Computed values

Calculations on Ge substituting for Al (Ge(Al)) in alpha-Al2O3 in R-3c (charge 0, spin 1/2, about C3 symmetry, nucleus: Al with 6 O at 1.85 to 1.97 Å, 3.59 Å from the atom with the most spin, mean of 3 alike) with r2SCAN on HSE06 geometries (remark: this charge is never the stable one) yield an e²qQ/h of ²⁷Al of 2.15 MHz and a Voronoi spin population of the atom of 0.002 electrons. Calculations on antisite Al on the N sublattice (Al(N)) in wurtzite AlN (charge -1, spin 1/2, about Cs symmetry, nucleus: Al with 3 N at 1.91 to 1.92 Å and 1 Al at 2.27 Å, 2.27 Å from the atom with the most spin) with PBEsol on HSE06 geometries yield an e²qQ/h of ²⁷Al of -1.98 MHz and a Voronoi spin population of the atom of 0.003 electrons.